Simulation summary

formula; space group; theory; magnetic moment [μB per atom]
Ra2P2S6; P-3m1; r²SCAN+rVV10; 0.0
CePt12; I4/mmm, No. 139; PBEsol; 0.0
RhB8; P-3m1, No. 164; r²SCAN; 0.0
CoVO4; Cmcm, No. 63; r²SCAN; 0.0
ordered Cs2Ge0.5Si0.5As2; I222, No. 23; r²SCAN; 0.0
CaZn(CO3)2; Pmna; PBE0; 0.0
Lu5Ta2N5; I4/mmm; r²SCAN; 0.0
Mg2HgCd2Au2I12; P2_1/m, No. 11; r²SCAN; 0.0
Sc2CS; R-3m, No. 166; r²SCAN; 0.0
Zn2Be8PoTe9; P1, No. 1; r²SCAN+rVV10; 0.0
Sr4MgTe5; R-3m, No. 166; r²SCAN+rVV10; 0.0
CaMgAl4O8; P21/m; HSE06; 0.0
AgAuSe; C2/m, No. 12; r²SCANh; 0.0
Ba4InN2; C2/m, No. 12; r²SCAN+rVV10; 0.0
3R-ZrCl2; -; HSE06+D3; 0.0
ordered GaTe0.25S0.75; P6_3/mmc, No. 194; HSE06; 0.0